Formula	Symmetry	Theory	Atomic volume [Å³ per atom]
hexagonal MoRh7 intermetallic	P-6m2	r2SCAN	13.9